Calculated properties

| formula | space group | method | highest spin moment of any atom [Bohr magnetons] | largest orbital moment magnitude on any atom [Bohr magnetons] |
|---|---|---|---|---|
| PrZnSbO | #129 | HSE06+SOC | 1.833 | 2.814 |